{"compound": "hydroxylated monoclinic ZrO2(001) surface (7.5 bridging OH/nm²)", "system": "surface Zr atom (bonded to 6 O, and to N of the adsorbate; 1.0 Å below the adsorbate-free surface's top heavy atom) beside the adsorbed product of the step O-H* + Ta(NtBu)(NEt2)3 → O-Ta(NtBu)(NEt2)2* + HNEt2, surface concentration Γ = 0.93 nm⁻²", "method": "HSE06 ΔSCF on r²SCAN+rVV10 geometries", "remark": "its lab check passed, but had no case like this; the product may have lower forms; less sure for a transition metal in a compound", "core-level Zr 3d5/2 binding-energy shift (relative to the substrate's own line) [eV]": -0.12}